DFT results

Within r2SCAN with HSE06 band edges, the point defect F_O in calcite-type ScBO3 (in the growth that favours it most) is found to have a ΔHf (EF = E_VBM + Eg/2) of 0.18 eV.